{"compound": "tetragonal BaTiO3(100) covered by hexagonal Co(10-10)", "method": "r2SCAN+rVV10", "closest atomic contact across the interface [Å]": 1.92, "interface dipole Δ [eV]": 0.396}
{"compound": "tetragonal BaTiO3(100) covered by rhombohedral PdCoO2(01-15), fit 2", "method": "r2SCAN+rVV10", "closest atomic contact across the interface [Å]": 1.89, "interface dipole Δ [eV]": 0.394}
{"compound": "P63/mmc V2AlC(0001) on Pnna GeAsSe(001)", "method": "r2SCAN+rVV10", "closest atomic contact across the interface [Å]": 2.42, "interface dipole Δ [eV]": -0.101}
{"compound": "rhombohedral GeTe(11-20) covered by orthorhombic CuTe(001)", "method": "r2SCAN+rVV10", "closest atomic contact across the interface [Å]": 3.60, "interface dipole Δ [eV]": -0.137}